{"compound": "monoclinic C₁₃H₉BF₂N₂O", "space_group": "Cc", "method": "r²SCAN+rVV10", "distance to the next valence band [eV]": 0.02}